{"formula": "amorphous InGaZnO4", "case": "O atom (bonded to 2 In, 1 Ga and 1 Zn; 3.78 Å from the defect) at interstitial H (charge -1; as H on metal; nearest metals Zn at 1.8 Å, Ga at 1.8 Å, In at 2.1 Å, In at 2.7 Å and Zn at 3.1 Å)", "xc": "HSE06 on r²SCAN geometries", "remark": "such values missed their lab check; a learned potential made the glass; usually not the lowest form at this charge", "¹⁷O NMR quadrupolar coupling parameter C_Q [MHz]": -1.67}